DFT results

Formula	System	Method	Remark	log10 of the reverse rate constant in s⁻¹ at 300 °C, per site at unit coverages
the reaction Si2H6* + I* → SiH3SiH2* + HI* on Si-terminated NbSi2(10-12) precovered with 5.2 I per nm²	1.53 nm² cell	harmonic transition-state theory on r2SCAN+rVV10//rev-vdW-DF2	the same calculation in rev-vdW-DF2 missed its lab check on clean surfaces' barriers; the layer rearranges into a higher form than its reference, and a lower one may exist; the barrier may be too high, as the path starts above the reactants' lowest state	-12.5
reaction Si3H8* + Cl* → SiH3SiH2SiH2* + HCl* on Ni-terminated δ-Ni2Si(100) (axes b < a < c) precovered with 5.7 Cl per nm²	surface cell area 1.05 nm²	harmonic transition-state theory on rev-vdW-DF2	this method missed its lab check on clean surfaces' barriers; an adsorbed state may be short-lived; an adsorbate has partly split; the barrier may be too high, as the path starts above the reactants' lowest state; the layer rearranges into a higher form than its reference, and a lower one may exist; close to its periodic image, so may depend on the cell's size	-1.2